Calculated properties

r2SCAN+rVV10 with dielectric-dependent hybrid r2SCAN band edges run on F-43m SiGe(110) on I-42d ZnSnP2(110) (remark: not checked against measurements) finished: CBO (SiGe relative to ZnSnP2) = -0.23 eV
r2SCAN with spin–orbit coupling run on CaEuH2Br2 (P4mm) finished: magnetic anisotropy constant K = 0.71 MJ/m³, magnetocrystalline anisotropy (MCA) = 0.54 meV per magnetic atom, anisotropy field B_a = 2.7 T, hardness parameter κ = 1.41, upper limit of the energy product = 89 kJ/m³
r2SCAN run on PtAuSbO6 (C2/c) finished: conduction-band effective mass = 0.64 mₑ
r2SCAN run on MgHfPt2 (P4/mmm) finished: absolute value of eQV_zz/h at the hafnium nucleus = 86.9 MHz, highest nuclear quadrupole resonance frequency of hafnium = 18.6 MHz, electric field gradient V_zz at Pt = -2.22 ×10²¹ V/m², EFG asymmetry parameter η at the Pt site = 0.00
r2SCAN run on Sr2MgIrO6 (I4/m) finished: abs(m_spin) on Ir (SOC) = 1.04 μ_B, abs(m_spin) on O (SOC) = 0.15 μ_B
HSE06 with spin–orbit coupling run on LuAl3C3 (P6_3/mmc) finished: intrinsic carrier density at room temperature = 1.8e+13 cm^-3
r2SCAN run on RbNaBiF6 (P-31c) finished: m_h* (ab plane) = 16 mₑ
r2SCAN with spin–orbit coupling run on Ni14PtZn (Amm2) finished: magnetic anisotropy constant K = 0.28 MJ/m³
r2SCAN with HSE06 band edges run on ordered Hg0.5Cd0.5O (C2/m), interstitial mercury (remark: further charges may be stable; The perfect crystal gains by a distortion that a defect or a carrier set off in another calculation, so it is probably unstable at 0 K, and these numbers are for the undistorted form) finished: no-phonon line energy for hole trapping by the defect in charge state 0 = 1.30 eV, Franck–Condon relaxation energy on hole trapping by the 0 charge state = 0.25 eV, mean energy of the phonons coupled to hole capture by a centre of charge 0 = 35 meV, emission maximum assuming radiative hole capture by a center of charge 0 = 1.05 eV, spectral width of the emission at room temperature (h⁺ capture, initial q = 0) = 0.29 eV
r2SCAN run on LaIrAsF (P4/nmm) finished: electric field gradient V_zz at Ir = -8.52 ×10²¹ V/m², EFG asymmetry parameter η at the Ir site = 0.00
r2SCAN with spin–orbit coupling run on CrCoNi14 (Amm2) finished: magnetic anisotropy constant K = 0.15 MJ/m³, magnetocrystalline anisotropy (MCA) = 0.010 meV per magnetic atom, anisotropy field B_a = 0.38 T, hardness parameter κ = 0.44, upper limit of the energy product = 184 kJ/m³
r2SCAN run on MoNi3Pt3 (P6_3/m) finished: electric field gradient V_zz at Ni = -2.17 ×10²¹ V/m²
r2SCAN+U run on MnOF2 (P2_1/c) finished: magnetic moment per atom = 0.00 Bohr magnetons per atom
r2SCAN with spin–orbit coupling run on CoNiPd4 (C2/m) finished: orbital moment μ_L of Co for spins parallel to [1 0 0.83] = 0.098 μ_B, orbital moment μ_L of Ni for spins parallel to [1 0 0.83] = 0.070 μ_B, orbital moment μ_L of Co for spins parallel to [0.02 0 1] = 0.077 μ_B, orbital moment μ_L of Ni for spins parallel to [0.02 0 1] = 0.060 μ_B
r2SCAN run on 27R-SiC finished: electron Fröhlich coupling constant = 0.375, polaron binding energy E_pol (electron) = 46 meV, polaron effective mass m*_p (electron) = 0.51 mₑ, Frohlich coupling strength for holes = 0.644, polaronic binding energy of a hole = 79 meV
r2SCAN+rVV10 run on Y6BiP4 (Cmcm) finished: electric field gradient V_zz at Bi = -27.8 ×10²¹ V/m², EFG asymmetry parameter η at the Bi site = 0.54, absolute value of eQV_zz/h at the bismuth nucleus = 284 MHz, highest nuclear quadrupole resonance frequency of bismuth = 46.1 MHz
r2SCAN run on Hf2Fe2Ir2ZnAl (P-4m2), 193Ir Mössbauer resonance finished: Ir quadrupole splitting = 0.51 mm/s, electric field gradient V_zz at Ir = 3.25 ×10²¹ V/m², EFG asymmetry parameter η at the Ir site = 0.38
r2SCAN run on BaIrAl3 (Imma), 193Ir Mössbauer spectrum finished: Ir quadrupole splitting = -2.15 mm/s, electric field gradient V_zz at Ir = -12.4 ×10²¹ V/m², EFG asymmetry parameter η at the Ir site = 0.92
r2SCAN with spin–orbit coupling run on ε-FeO(OH) finished: magnetic anisotropy constant K = 0.15 MJ/m³, magnetocrystalline anisotropy (MCA) = 0.032 meV per magnetic atom [experiment: FeO(OH) (α (goethite), Pnma): magnetic anisotropy constant 0.06 MJ/m³]
r2SCAN run on BaAg2SiS4 (I222) finished: root-mean-square displacement of Ag along one axis at 0 K = 0.056 Å, root-mean-square displacement of Ba along one axis at 0 K = 0.042 Å, root-mean-square displacement of Si along one axis at 0 K = 0.049 Å, root-mean-square displacement of S along one axis at 0 K = 0.055 Å
r2SCAN with spin–orbit coupling run on ordered W0.5Mo0.5S2 (P-6m2) (remark: The undoped crystal's own electrons and holes change the coefficient by 10 μV/K or more up to 10¹⁸ per cm³ at 900 K, and the second set's often at heavier doping and lower temperature too. Those values hang on the gap, and on giving electrons and holes the same relaxation time. r2SCAN usually makes a gap too narrow. HSE06 gives these bands a gap of 1.34 eV) finished: undoped c-axis Seebeck coefficient at 900 K = 26 μV K⁻¹
r2SCAN run on Na3Gd(CO3)3 (Ama2), at 300 K finished: lattice thermal conductivity = 1.2 W/m-K, lattice thermal conductivity κ_pure of isotopically pure material = 1.2 W/m-K, κ_ph with boundary scattering for 100 nm grains = 1.1 W/m-K, lattice contribution to the thermal diffusivity = 0.53 mm²/s, anharmonic phonon line width in % of frequency (heat-capacity-weighted average) = 4.4
r2SCAN run on YAu3Zn9 (C2/m) finished: EFG asymmetry parameter η at the Y site = 0.00
GW (G₀W₀@HSE06) run on Ag2HgGeTe4 (I-4) finished: calculated bandgap energy = 0.76 eV
r2SCAN run on Rb5UO6 (C2/m) finished: electron effective mass m_n* (density of states) = 12 mₑ, effective DOS N_c (T = 300 K) = 1e+21 cm^-3, valence-band hole effective mass = 8.7 mₑ, hole DOS mass m_dh = 8.3 mₑ, 300 K effective density of valence-band states N_V = 6e+20 cm^-3
r2SCAN run on Pt2Ge3 (P63/mmc) finished: electric field gradient V_zz at Pt = -6.51 ×10²¹ V/m², EFG asymmetry parameter η at the Pt site = 0.00
LDA run on corundum-type V2O3 (R-3c) finished: magnetic moment per atom = 0.00 Bohr magnetons per atom
HSE06 with spin–orbit coupling run on Ag2In2SiSe6 (Cc), hole-type charge carriers finished: peak thermoelectric power factor per relaxation time at 900 K = 29 ×10¹⁰ W/(m K² s)
r2SCAN+rVV10 with HSE06 band edges run on R-3c Ga2O3(01-12) on Pnnm FeSe2(010) finished: VBO (Ga2O3 relative to FeSe2) = -2.89 eV, CBO (Ga2O3 relative to FeSe2) = 0.19 eV
r2SCAN run on RuIrSi2 (Cm) finished: electric field gradient V_zz at Ir = -18.0 ×10²¹ V/m², EFG asymmetry parameter η at the Ir site = 0.97
r2SCAN run on Ba3MoN4 (Pbca) finished: electron Fröhlich coupling constant = 2.70, polaron binding energy E_pol (electron) = 108 meV, polaron effective mass m*_p (electron) = 1.9 mₑ
r2SCAN run on IrB3 (P-6m2) finished: T_lum (film thickness 10 nm) = 54 %